Computed values

[HSE06 with spin-orbit coupling] CuIn3Sb2Te2 (space group No. 115): HSE06 band-gap energy (SOC included) = 0.24 eV, split-off energy Δ0 at the valence-band maximum in HSE06 = 0.723 eV, HSE06 spin splitting at the valence band maximum = 1 meV, linear-in-k spin-splitting parameter of the valence band edge from HSE06 = 0.49 eV Å, Rashba character of the spin texture around the valence band maximum in HSE06 = 0.00 %, HSE06 spin-splitting energy ΔE at the CBM = 0.000 meV